Computed values

Formula & Space group & Theory & Result \\
\hline
Cs3LuO6Sb2 & P-3m1 & DFT-r2SCAN & nearest-neighbour Sb–O distance 1.94 Å; nearest-neighbour Lu–O distance 2.25 Å; nearest-neighbour Cs–O distance 3.11 Å \\
UNiRuPt & Pmmm & DFT-r2SCAN & free-carrier plasma frequency 2.92 eV; root-mean-square Fermi velocity 2.45 ×10⁵ m/s; ρ0λ product 18.7 ×10⁻¹⁶ Ω m²; ωp,min 2.62 eV; maximum plasma energy ħω_p 3.10 eV; resistivity–mean free path product along the best axis 16.5 ×10⁻¹⁶ Ω m² \\
Sm3NS3 & Pnma & DFT-r2SCAN & CBM effective mass 0.55 m_0 \\
ferroelectric NNaO2 & - & DFT-r2SCAN & nearest-neighbour N–O distance 1.26 Å; nearest-neighbour Na–O distance 2.44 Å \\
F2La2O7Ta2 & C2/m & DFT-r2SCAN & stiffness coefficient c11 178 GPa; stiffness coefficient c12 65.4 GPa; stiffness coefficient c13 111 GPa; stiffness coefficient c22 352 GPa; stiffness coefficient c23 85.9 GPa; stiffness coefficient c33 244 GPa \\
Ag7Se2S2 & Cm & DFT-r2SCAN & average Bader volume of Ag 19.6 Å3; average Bader volume of Se 25.5 Å3; average Bader volume of S 22.3 Å3 \\
Ag2AuSbSe4 & I-4 & r2SCAN+rVV10 & αs (opaque sample) 68 %; luminous transmittance T_lum for a 10 nm thin film 54 %; spectral width of the hyperbolic regime 0.00 eV; average interband ε₂ between 800 and 2500 nm 11 \\
C10H8BrNO2 & P-1 & r2SCAN+rVV10 shifted to the HSE06 gap & refractive index at 53° from [001] at a wavelength of 589 nm 1.60; principal refractive index at 589 nm (20° from b) 1.90; real part of the refractive index at 589 nm with the electric field 38° off the a axis 2.08 \\
Bi2IO4Tm & P4/mmm & DFT-r2SCAN & unsigned quadrupole coupling constant (QCC) of O 3.83 MHz; highest nuclear quadrupole resonance frequency of oxygen 1.04 MHz; electric field gradient (EFG) Vzz at iodine nuclei 15.9 ×10²¹ V/m²; EFG asymmetry parameter η at the I site 0.00; unsigned quadrupole coupling constant (QCC) of I 265 MHz; highest nuclear quadrupole resonance frequency of iodine 79.4 MHz \\
Ca4CrCo2C5 & C2/m & DFT-r2SCAN & N(EF) 0.34 per eV per atom \\
Eu3P2S8 & R-3c & r2SCAN+rVV10 & V/N 24.6 Å^3/atom \\
Ba2CuAu6Si & R-3m & DFT-r2SCAN & N(EF) 0.44 per eV per atom \\
H6N4O4Pt & C2/m & r2SCAN+rVV10 & ΔE_hull 278 meV per atom; atomisation energy per atom 3.82 eV per atom; crystallographic density Dx 3.79 g/cm³; formation energy E_f calculated with spin–orbit coupling (SOC) -0.440 eV per atom \\
La3AlO & Pm-3m & r2SCAN+rVV10 & absorptive part of the interband relative permittivity at 0.5 eV 29; absorptive part of the interband relative permittivity at 0.75 eV 35; absorptive part of the interband relative permittivity at 1 eV 25; absorptive part of the interband relative permittivity at 1.25 eV 26; absorptive part of the interband relative permittivity at 1.5 eV 28; absorptive part of the interband relative permittivity at 2 eV 19 \\
In5Mg4Zn & P4/mmm & DFT-r2SCAN & PDOS(EF) of zinc 3d orbitals per eV per atom of Zn 0.009; PDOS(EF) of indium 5s orbitals per eV per atom of In 0.096; PDOS(EF) of indium 5p orbitals per eV per atom of In 0.39 \\
Ca10(PO4)6S & P-3 & DFT-r2SCAN & K/G 1.93; longitudinal wave velocity 6.94 km/s; sound velocity vT (shear mode) 3.84 km/s; average acoustic velocity 4.28 km/s; Debye temperature 544 K; minimum lattice contribution to the thermal conductivity 1.5 W m⁻¹ K⁻¹ \\
Br6CaMnNa2 & R3 & r2SCAN+U+rVV10 & computed minimum direct band gap 4.60 eV \\
BaRh3Zn2 & P6/mmm & DFT-r2SCAN & average Bader volume of Ba 23.2 Å3; average Bader volume of Rh 19.8 Å3; average Bader volume of Zn 12.9 Å3 \\
CoGa2Rh4Zn & P4/mmm & DFT-r2SCAN & formation energy -0.53 eV per atom \\
As2Ba2O10Pu & C2/m & DFT-r2SCAN & magnitude of the Pu spin magnetic moment with spin-orbit coupling 1.54 μ_B; total spin magnetic moment with spin-orbit coupling 1.92 μB per formula unit \\
Zn3In2Se6 & P3m1 & r2SCAN+rVV10 & centroid of the occupied Se 4p PDOS (E_VBM = 0) -3.39 eV \\
La2Ni4In3 & Cmce & DFT-r2SCAN & number of 5s electrons per indium atom in filled states 1.1; indium 5s band centre (filled states only, Fermi level at zero) -6.01 eV; number of 5p electrons per indium atom in filled states 2.3; indium 5p band centre (filled states only, Fermi level at zero) -2.70 eV \\
Pt3Sn4 & C2/m & DFT-r2SCAN & free-carrier plasma frequency 4.75 eV; root-mean-square Fermi velocity 7.75 ×10⁵ m/s; ρ0λ product 17.7 ×10⁻¹⁶ Ω m²; ωp,min 3.19 eV; maximum plasma energy ħω_p 5.72 eV; resistivity–mean free path product along the best axis 12.5 ×10⁻¹⁶ Ω m² \\
In5Ni2Y & Immm & DFT-r2SCAN & 400–700 nm absorption cross section per volume of a sphere in water in the small-particle limit 12 μm²/μm³; 700–1350 nm absorption cross section per volume of a sphere in water in the small-particle limit 4.6 μm²/μm³ \\